First-principles data

Calculations on GaAlN2 [P3m1] (+1.5% (10-10) biaxial strain, out-of-plane dimension fixed) with PET-MAD-S 1.6 (machine-learned potential) yield an energy relative to the unstrained structure of 6.926 meV per atom and an average in-plane stress (tensile positive) of 6.566 GPa.
With PBE+D3(BJ), we obtain for HfZrCl8 [P2] (+1.5% biaxial strain in the (001) plane, other dimensions held) an energy relative to the unstrained structure of 0.780 meV per atom and an average in-plane stress (tensile positive) of 0.482 GPa.
With SevenNet-0 (machine-learned potential), we obtain for Hf2V [P-3m1] ((0001) biaxial strain, ε = -2%) (remark: doubtful: it relaxed to a cell whose proportions differ from the given one's by over 8%) an energy relative to the unstrained structure of 10.21 meV per atom and an average in-plane stress (tensile positive) of -4.423 GPa.
Calculations on PtInAl [F-43m] ((001) biaxial strain, ε = +2.4%) with PET-OMat-S (machine-learned potential) yield an energy relative to the unstrained structure of 8.213 meV per atom and an average in-plane stress (tensile positive) of 2.841 GPa.
Calculations on Pb2TeS [P4/mmm] (+5.4% shear strain between [110] and [001]) with PET-OMAD-S (machine-learned potential) yield an energy relative to the unstrained structure of 2.801 meV per atom and a τ of 0.578 GPa.
Calculations on η-AuSn4 [Ccce] (-2.25% (001) biaxial strain, out-of-plane dimension fixed) with GGA-PBE (remark: doubtful) yield an energy relative to the unstrained structure of 10.20 meV per atom.
With GGA-PBEsol, we obtain for ScZnInO4 [R3m] (-2.4% uniaxial strain along [11-20], other dimensions held) an energy relative to the unstrained structure of 5.854 meV per atom and an axial stress under uniaxial loading (tensile positive) of -6.334 GPa.
With MACE-MPA-0 (machine-learned potential), we obtain for TaNbCo6 [P4/mmm] (+0.8% biaxial strain in the (001) plane) an energy relative to the unstrained structure of 1.559 meV per atom and an average in-plane stress (tensile positive) of 2.519 GPa.